DFT results

GeIr2O6 (space group Pmma, #51); DFT-HSE06; largest atom-resolved magnetic moment 0.32 Bohr magnetons; saturation magnetization 0.00 T
Al8Zn3Mo4Si (space group P4/mmm, #123); DFT-r2SCAN; largest atom-resolved magnetic moment 0.54 Bohr magnetons; saturation magnetization 0.00 T; modulus of the electron spin polarization P(E_F) 0.00 %; energetic preference for ferromagnetism over the lowest-lying alternative ordering -17 meV per magnetic atom
Mn6Ge (space group C2/m, #12); DFT-r2SCAN (remark: the magnetic order is undecided); largest atom-resolved magnetic moment 3.65 Bohr magnetons; saturation magnetization 0.81 T; modulus of the electron spin polarization P(E_F) 45 %
YFe2Ga2B (space group P4/mmm); DFT-r2SCAN; largest atom-resolved magnetic moment 2.04 Bohr magnetons; saturation magnetization 0.00 T; modulus of the electron spin polarization P(E_F) 0.00 %; energetic preference for ferromagnetism over the lowest-lying alternative ordering -59 meV per magnetic atom
Hf3TiGe7TcF32 (space group P1, #1); r²SCAN+rVV10 (remark: the magnetic order is undecided); largest atom-resolved magnetic moment 2.28 Bohr magnetons; saturation magnetization 0.09 T; energetic preference for ferromagnetism over the lowest-lying alternative ordering 0.0 meV per magnetic atom
MoSn2Be3Ag6Te11Cl (space group Cm, #8); r²SCAN+rVV10 (remark: the magnetic order is undecided); largest atom-resolved magnetic moment 2.14 Bohr magnetons; saturation magnetization 0.05 T; energetic preference for ferromagnetism over the lowest-lying alternative ordering -1 meV per magnetic atom
Al4Mo2O9 (space group P-3c1); DFT-HSE06; largest atom-resolved magnetic moment 1.26 Bohr magnetons; saturation magnetization 0.00 T
InNi7Ag23KF48 (space group P-1, #2); r²SCAN+U; largest atom-resolved magnetic moment 1.68 Bohr magnetons; saturation magnetization 0.07 T; modulus of the electron spin polarization P(E_F) 92 %; energetic preference for ferromagnetism over the lowest-lying alternative ordering 12 meV per magnetic atom
PtAgO3 (space group Cmmm, #65); DFT-r2SCAN; largest atom-resolved magnetic moment 0.19 Bohr magnetons; saturation magnetization 0.00 T; modulus of the electron spin polarization P(E_F) 0.00 %; energetic preference for ferromagnetism over the lowest-lying alternative ordering -8 meV per magnetic atom
Ru2CeP2 (space group I4/mmm, #139); DFT-r2SCAN (remark: the magnetic order is undecided); largest atom-resolved magnetic moment 0.71 Bohr magnetons; saturation magnetization 0.09 T; modulus of the electron spin polarization P(E_F) 30 %; energetic preference for ferromagnetism over the lowest-lying alternative ordering 2 meV per magnetic atom
Cr2VC2 (space group Cmcm, #63); DFT-r2SCAN; largest atom-resolved magnetic moment 1.83 Bohr magnetons; saturation magnetization 0.00 T; modulus of the electron spin polarization P(E_F) 0.00 %; energetic preference for ferromagnetism over the lowest-lying alternative ordering -116.9 meV per magnetic atom
NaLa23V7O44(PO4) (space group Pm); DFT-HSE06 (remark: the magnetic order is undecided); largest atom-resolved magnetic moment 1.44 Bohr magnetons; saturation magnetization 0.13 T; energetic preference for ferromagnetism over the lowest-lying alternative ordering 0.0 meV per magnetic atom
Ir8Hg8O27 (space group P-4m2, #115); DFT-r2SCAN; largest atom-resolved magnetic moment 0.44 Bohr magnetons; saturation magnetization 0.00 T; modulus of the electron spin polarization P(E_F) 0.00 %; energetic preference for ferromagnetism over the lowest-lying alternative ordering -10 meV per magnetic atom
PbPr3Mn4O12 (space group Pm); DFT-r2SCAN (remark: 4f moments left out); largest atom-resolved magnetic moment 3.22 Bohr magnetons; saturation magnetization 0.75 T; modulus of the electron spin polarization P(E_F) 100 %; energetic preference for ferromagnetism over the lowest-lying alternative ordering 75 meV per magnetic atom
Al3Fe2 (space group C2/m, #12); DFT-r2SCAN; largest atom-resolved magnetic moment 2.23 Bohr magnetons; saturation magnetization 0.00 T; modulus of the electron spin polarization P(E_F) 0.00 %; energetic preference for ferromagnetism over the lowest-lying alternative ordering -10 meV per magnetic atom
MnNb2Zr3Ge3 (space group Pmmn, #59); DFT-r2SCAN; largest atom-resolved magnetic moment 3.39 Bohr magnetons; saturation magnetization 0.00 T; modulus of the electron spin polarization P(E_F) 0.00 %; energetic preference for ferromagnetism over the lowest-lying alternative ordering -102 meV per magnetic atom
SnNi2Br6 (space group P-31c, #163); r²SCAN+rVV10; largest atom-resolved magnetic moment 1.54 Bohr magnetons; saturation magnetization 0.00 T; energetic preference for ferromagnetism over the lowest-lying alternative ordering -7 meV per magnetic atom
Ti15AuCa16O48 (space group P1, #1); r²SCANh (remark: the magnetic order is undecided); largest atom-resolved magnetic moment 0.36 Bohr magnetons
Sn4CuNi17Se4 (space group P4mm, #99); DFT-r2SCAN (remark: the magnetic order is undecided); largest atom-resolved magnetic moment 0.29 Bohr magnetons; saturation magnetization 0.03 T; modulus of the electron spin polarization P(E_F) 3 %; energetic preference for ferromagnetism over the lowest-lying alternative ordering 0.0 meV per magnetic atom
Pb2Ti4C3 (space group R-3m, #166); DFT-r2SCAN (remark: the magnetic order is undecided); largest atom-resolved magnetic moment 0.09 Bohr magnetons; saturation magnetization 0.04 T; modulus of the electron spin polarization P(E_F) 5 %; energetic preference for ferromagnetism over the lowest-lying alternative ordering 3 meV per magnetic atom
Ni12O13 (space group C2/m, #12); r²SCAN+U+rVV10; largest atom-resolved magnetic moment 1.72 Bohr magnetons; saturation magnetization 0.00 T; modulus of the electron spin polarization P(E_F) 0.00 %; energetic preference for ferromagnetism over the lowest-lying alternative ordering -88 meV per magnetic atom
MnIrGa (space group P63/mmc); DFT-r2SCAN; largest atom-resolved magnetic moment 3.90 Bohr magnetons; saturation magnetization 0.00 T; modulus of the electron spin polarization P(E_F) 0.00 %; energetic preference for ferromagnetism over the lowest-lying alternative ordering -33 meV per magnetic atom
Mo2ZrMnMg2Ba6O18 (space group I4/mmm, #139); r²SCAN+U; largest atom-resolved magnetic moment 2.61 Bohr magnetons; saturation magnetization 0.00 T; energetic preference for ferromagnetism over the lowest-lying alternative ordering -5.7 meV per magnetic atom
Mn7Ag8PoF48 (space group P1, #1); DFT-r2SCAN (remark: the magnetic order is undecided); largest atom-resolved magnetic moment 2.38 Bohr magnetons; energetic preference for ferromagnetism over the lowest-lying alternative ordering 1 meV per magnetic atom